First-principles data

At the MACE-MPA-0 (machine-learned potential) level, Nb4MoN5 [Amm2] shows a formation energy of -0.91 eV per atom.